Cs2PbF4 (#139) was studied in r²SCAN shifted to the HSE06 gap+SOC, where its refractive index at long wavelengths equals 1.64, its electronic permittivity equals 2.68, its refractive index at 589 nm equals 1.67, its birefringence at long wavelengths equals 0.012, its birefringence at 589 nm equals 0.021 and its Abbe number equals 25.
Within r2SCAN meta-GGA, Mo3NiRh4 (#139) is found to have a resistivity times mean free path along worst axis of 20.9 ×10⁻¹⁶ Ω m².